| compound | space group | case | theory | remark | ΔH$_f$ [eV/atom] |
|---|---|---|---|---|---|
| PdAuIn | I4mm | - | PBEsol | - | -0.33 |
| orthorhombic Ag₂HgGeO₄ | Aem2 | - | MACE-MPA-0 (machine-learned potential) | - | -0.81 |
| NbFe$_2$Pd$_8$ | C2/m | - | r2SCAN | - | -0.25 |
| ordered GaSbS$_{0.5}$Te$_{2.5}$ | - | isolated sheet | rev-vdW-DF2 | doubtful: it includes the strain energy of another functional's geometry | -0.10 |
| NaAg$_3$HfS$_4$ | P-43m | - | PBEsol | - | -0.77 |
| Ge$_3$Se$_2$S | Amm2 | - | HSE06 | doubtful: it includes the strain energy of another functional's geometry | -0.12 |
| PdAgCuS$_4$ | Imma | - | r2SCAN | doubtful: two programs disagree under PBEsol | -0.16 |
| AuNi2InSb | P3m1 | - | PET-OMat-S (machine-learned potential) | - | -0.15 |